r2SCAN+rVV10 run on rhombohedral In2Ta2NbSe6 in R32 finished: atomic volume = 23 Å3/atom